Calculations on RuLiCl6 [No. 2] with PBEsol yield a bulk modulus of 20 GPa.